Ga4SnSb2Te (Fmm2) by HSE → formation energy -0.21 eV/atom
Nb3Te (Pm-3n) by GGA-PBEsol → formation energy -0.25 eV/atom